Calculated properties

vdW-DF-C09 gives Pt2Mo-type MoNi2 (Immm) an average volume per atom of 12.0 Å^3/atom. HSEsol gives Mo2Ta2GeSi (P4mm, no. 99) an average volume per atom of 15.5 Å^3/atom. GGA-PBEsol predicts that Cd4SSe3 (Pmn21, no. 31) has an average volume per atom of 27.2 Å^3/atom. r2SCAN+SOC predicts that AlGa2InP4 (I-42m, no. 121) has an average volume per atom of 21.6 Å^3/atom.